Computed values

| Crystal | Symmetry | Case | Theory | Result |
|---|---|---|---|---|
| Ta₄C₂SeS₃ | Pm | - | DFT (r2SCAN) | N(E) within ~0.4 eV of EF 0.238 states/eV per atom |
| AlInZnTe₄ | I4̄ | Hg_In defect, sublattice concentration 1/5 | PET-OMat-S (machine-learned potential) | substitution energy E_sub 0.88 eV |
| GaCuPd₂Sc₄ | R3̄m | neutral Pd_Sc defect (8-fold site), simulation box of 32 atoms | DFT (r2SCAN) | N(E) within ~0.4 eV of EF 0.616 states/eV per atom |
| ScBi2SbSe6 | Cm | - | r²SCAN+D3(BJ) | hole eff. mass (directional harmonic avg.) 0.563 m0 |